| Compound | Space group | Case | experiment | Theory | Remark | Result |
|---|---|---|---|---|---|---|
| RuIrSe4 | Pnma | - | - | r2SCAN+rVV10 | - | ΔE$_{f}$ -0.4 eV/atom |
| Cu$_{6}$O$_{8}$Pb | Fm$\bar{3}$m | - | - | r²SCAN | - | net magnetization 0.0 Bohr magnetons per atom |
| Li5Cd4Al2VS12 | Pm | - | - | r²SCAN | - | volume 22 Å3/atom |
| MgN$_{3}$NbO$_{3}$Zr$_{2}$ | R3 | (10$\bar{1}$7)-oriented surface | - | r²SCAN | may be polar | E$_{surf}$ 1.6 J/m² |
| ZnFe2S4 | Pc | - | - | HSE06 | - | maximum on-site magnetic moment 3.73 μ_B; J$_{s}$ 0.00 T; lowest energy among non-FM spin configurations, referenced to FM -342 meV per magnetic atom |
| MnPdPt | I4/mmm | - | - | r²SCAN | - | ΔE$_{f}$ -0.5 eV/atom |
| MgTe | Cmc2$_{1}$ | - | MgTe (phase not stated): density = 3.86 g/cm³, cohesive energy = 571 kJ/mol (heats of formation) | r2SCAN+rVV10 | - | volumetric mass density 4.11 g cm⁻³; ΔE vs. competing phases 65 meV atom⁻¹; E$_{coh}$ 3.12 eV/atom |
| LaMnOP | P4/nmm | - | - | HSE06 | - | ΔE$_{f}$ -2.2 eV/atom |
| In$_{2}$SSe$_{2}$ | Cc | (100)-oriented surface | - | r2SCAN+rVV10 | may be polar | E$_{surf}$ 0.6 J/m² |
| N$_{3}$RhTi$_{4}$ | P6$_{3}$/mmc | - | - | r²SCAN | - | modulus of rigidity (G) 85.8 GPa |
| Fe$_{2}$Mg$_{6}$Ni$_{3}$O$_{12}$ | P$\bar{3}$m1 | - | - | r2SCAN+U | - | volume 10 Å3/atom |
| NdSbTi$_{5}$ | I4/mmm | - | - | r²SCAN | - | volume 21 Å3/atom |
| ZrReN2 | Pnma | (110) surface | - | PBEsol | - | work function 3.8 eV |
| La4BeAl2SiO12 | I4/mmm | - | - | HSE06 | - | calculated band gap 4.8 eV |
| Hf$_{2}$N$_{4}$Ti$_{3}$ | P$\bar{3}$m1 | - | - | r²SCAN | - | modulus of rigidity (G) 142 GPa; elastic modulus (E) 356 GPa |
| CoCrCuH$_{4}$Ni | I$\bar{4}$m2 | - | - | r²SCAN | - | volumetric mass density 7.19 g cm⁻³; ΔE vs. competing phases 93 meV atom⁻¹; E$_{coh}$ 3.18 eV/atom; density of states at the Fermi level 0.28 per eV per atom |
| GeS$_{6}$W$_{2}$ | P2$_{1}$/c | - | - | r2SCAN+rVV10 | - | volumetric mass density 5.31 g cm⁻³; ΔE vs. competing phases 40 meV atom⁻¹; E$_{coh}$ 5.07 eV/atom |
| AlNO$_{2}$Si | Cc | - | - | r²SCAN | - | bulk modulus B$_{0}$ 139 GPa |
| Fe$_{2}$O$_{5}$Tc | P$\bar{3}$c1 | - | - | HSE06 | - | net magnetization 0.0 Bohr magnetons per atom |
| Mo$_{4}$N$_{3}$ | Imm2 | - | - | r2SCAN+rVV10 | - | volumetric mass density 9.10 g cm⁻³; E$_{coh}$ 5.80 eV/atom; density of states at the Fermi level 0.626 per eV per atom |
| MoO$_{6}$Tl$_{2}$ | I4$_{1}$/a | - | - | r²SCAN | - | ΔE$_{f}$ -1.3 eV/atom |
| AgO$_{5}$TiV | P$\bar{1}$ | - | - | r²SCAN | - | ΔE$_{f}$ -2.4 eV/atom |
| AlMn$_{2}$Si$_{3}$Sn$_{3}$ | I4mm | - | - | r²SCAN | - | maximum on-site magnetic moment 0.52 μ_B; J$_{s}$ 0.00 T; unsigned degree of spin polarisation at E$_{F}$ 0.00 %; lowest energy among non-FM spin configurations, referenced to FM -134 meV per magnetic atom |
| V2OTe2 | I4/mmm | - | - | r2SCAN+rVV10 | - | volume 21 Å3/atom |